Within PBE, a nanosheet of GeSnS₂Se₂ is found to have an ionization potential (IP) of 6.02 eV.